Calculated properties

When Ru substituting for Nb in 2H-NbSe2 in P63/mmc (1 in 8) is calculated with rVV10, the substitution energy is 0.78 eV.

When Sn substituting for As (site 2 of 2) in In2Al3As4Sb in I-4m2 (1 in 12) is calculated with DFT-HSE06 (remark: doubtful: it includes the strain energy of another functional's geometry), the substitution energy is 2.24 eV.

When substitutional tin on the indium site (site 1 of 5) in triclinic In5Ga3Te2Se6 in P1 (on 1 of 10 sublattice sites) is calculated with rVV10, the computed gap between filled and empty levels is 0.000 eV.

We ran r²SCAN+SOC on a neutral missing carbon atom (site 1 of 2) in monoclinic GeSiC in Cm (36-atom supercell, referenced to the pure elements) (remark: doubtful: it includes the strain energy of another functional's geometry) and found that its formation energy is 0.15 eV.

When monoclinic AgBS2 (0 0 1) in P2_1 (14.2-Å-thick slab) is calculated with DFT-r2SCAN (remark: doubtful: this method may have relaxed the cell to another structure than the given one), the electron affinity is 3.67 eV.

When substitutional silver on the strontium site in monoclinic strontium dialuminate (SrAl4O7) in C2/c (on 1 of 4 sublattice sites) is calculated with PBE0, the computed widest gap near the Fermi level is 3.608 eV, the computed gap between filled and empty levels is 2.449 eV, the net spin moment of the cell is 1 μB and the largest spin moment on one atom is 0.531 μB. When SrAl4O7 (C2/c) is measured, the optical gap is 5.11 eV (powder, doped with 15% Dy3+, combustion synthesis, UV absorption).

We ran PET-OMat-S (machine-learned potential) on TiV2Ge2 in P4/mbm and found that its formation energy is -0.39 eV per atom.

We ran DFT-PBEsol on Rh2ZnPdBi8 in I4/mmm (remark: doubtful) and found that its density of states within about 0.4 eV of the Fermi level is 0.361 states/eV per atom and its energy of mixing from RhPdBi4 and RhZnBi4 in the P4/mmm structure is -13.96 meV/atom.

We ran MACE-MPA-0 (machine-learned potential) on hexagonal PdNiGe (10-10) in P-62m (16.1-Å-thick slab) and found that its surface energy is 1.35 J/m².

When tetragonal MgIn8 in I4/mmm is calculated with DFT-HSE06, the bulk modulus is 40 GPa.

We ran BEEF-vdW on substitutional palladium on the tin site in orthorhombic strontium stannate (SrSnO3) in Imma (on 1 of 6 sublattice sites) and found that its computed widest gap near the Fermi level is 1.475 eV and its computed gap between filled and empty levels is 1.475 eV. Experimentally, undoped SrSnO3 (orthorhombic, Pnma) has an optical gap of 3.88 eV (powder, UV-Vis reflectance).

We ran DD-RSH-CAM on cubic hafnium pyrovanadate in Pa-3 and found that its computed widest gap near the Fermi level is 5.970 eV and its computed gap between filled and empty levels is 5.970 eV.

When tetragonal Nb2CrRuN2 (1 1 0) in P4mm (8.5-Å-thick slab) is calculated with BEEF-vdW (remark: doubtful: it includes the strain energy of another functional's geometry), the surface energy is 1.86 J/m².

When triclinic In12C2P3N in P1 is calculated with DFT-HSE06, the density of states within about 0.4 eV of the Fermi level is 0.219 states/eV per atom.

When tetragonal ZrTa2C3 in I4/mmm is calculated with r²SCAN+rVV10 (remark: doubtful: it includes the strain energy of another functional's geometry), the formation energy is -0.85 eV per atom.

When neutral lithium in an interstitial position in monoclinic Mn2VPO7 in Cm (33 atoms per supercell) is calculated with AM05, the net spin moment of the cell is 29 μB and the largest spin moment on one atom is 3.959 μB.